DFT results

4H-SiC, C vacancy complexed with a Mg dopant on a Si site, 4H polytype, charge 0, Cs symmetry by r²SCAN -> average distance between the defect Mg atom and 3 neighboring C atoms 2.086 angstrom, total spin magnetic moment 0 μB
Si, Pt at a substitutional site complexed with Ga at a substitutional site, charge 0, spin 1/2, about Cs symmetry, nucleus: Si with 3 Si at 2.34 to 2.36 Å and 1 Ga at 2.39 Å, 4.01 Å from the atom with the most spin by DD-PBE0 on HSE06 geometries -> N↑ − N↓ in the atom's Voronoi cell 0.041 electrons